PBEsol ΔSCF on HSE06 geometries gives a Hf atom (bonded to 6 O at 1.94 to 2.70 Å; 2.3 Å from the defect's centre; 1.4 Å into the amorphous HfO2 from the SiO2/HfO2 interface nearest the channel's upper face) at an O vacancy (charge +2; 0.6 Å into the amorphous SiO2 from the SiO2/HfO2 interface nearest the channel's upper face) in a stack of HfO2/SiO2 on Si(110) (remark: atoms' shifts narrowly missed their lab check; one small model of the interface; includes a wider rearrangement of the stack; a final state kept from drawing electrons into an empty level; the frozen core made Hf's shifts 21% too large in test molecules) a hafnium 4f binding energy minus its average over the interior of the amorphous HfO2 lacking the defect of 0.95 eV, an initial-state contribution to the Hf 4f core-level shift relative to the mean line position inside defect-free amorphous HfO2 of 0.92 eV and a Hf 4f binding energy shift arising from final-state effects, relative to the average line inside the amorphous HfO2 in the absence of the defect of 0.03 eV.